PBEsol+D3(BJ) gives orthorhombic GaAl5SbAs5 (space group Pmm2) (+4.5% shear strain between [100] and [010]) an orientationally averaged effective hole mass (harmonic average) of 0.207 m_0.